Calculated properties

With PBE0@PBE, we obtain for SrC2-II (C2/c) (-2% uniaxial strain along [001]) a calculated minimum direct energy gap of 4.626 eV.
With GFN1-xTB (tight binding), we obtain for ordered Si0.25Ge0.75C (P-43m) (uniaxial [001] strain of +2%, laterally clamped) a calculated minimum direct energy gap of 2.873 eV.
With HSE06, we obtain for Sr2BiTaO6 (R-3) (+3% equibiaxial strain in (0001)) a calculated minimum direct energy gap of 3.249 eV.
Calculations on alpha-NaOH (Cmcm) with PBE0@PBE yield a calculated minimum direct energy gap of 5.568 eV.
With HSEsol, we obtain for TiSiO4 (titanium orthosilicate) (P2) a calculated minimum direct energy gap of 5.491 eV.
With HSE06, we obtain for cubic perovskite yttrium orthoaluminate a calculated minimum direct energy gap of 5.025 eV.
With HSE06@PBE, we obtain for In2GaAlO6 (R3) (-4.5% equibiaxial strain in (0001)) a calculated minimum direct energy gap of 4.118 eV.
Calculations on SnPbTe2 (Pmn21) with r2SCAN+rVV10 yield a calculated minimum direct energy gap of 0.556 eV.